Calculated properties

RbNaCdO$_2$, (001) film, approximately 7 Å thick, indexed in the ordered unit cell, with Cs on the outermost Rb sites by DFT-LDA => calculated band gap 1.21 eV
tetragonal CuAsO$_4$ (I4$_1$md), (110) facet, film 9.0 angstroms in thickness by DFT (PBEsol) => calculated band gap 0.15 eV
orthorhombic YLuAu$_6$ (Pmm2) by HSE06 hybrid DFT => calculated band gap 0.00 eV
tetragonal KNa$_2$AsO$_4$ (I$\bar{4}$2m) by HSE12 => calculated band gap 6.02 eV